First-principles data

aluminium nitride, Zn<sub>Al</sub>–H<sub>i</sub> complex, charge -1, spin 1/2, about Cs symmetry, nucleus: N with 4 Al at 1.88 to 1.91 Å, 2.33 Å from the atom with the most spin; HSE06 (remark: this charge is never the stable one); a<sub>iso</sub>(¹⁴N): 8.62 MHz; axial part b of the ¹⁴N hyperfine interaction (A∥ = a<sub>iso</sub> + 2b): 2.92 MHz; ¹⁴N NQCC: -0.09 MHz; integrated spin magnetization in the atom's Voronoi volume: 0.052 electrons; local s-channel spin population (PAW-sphere projection): 0.004 electrons; PAW-sphere p spin population of the atom: 0.035 electrons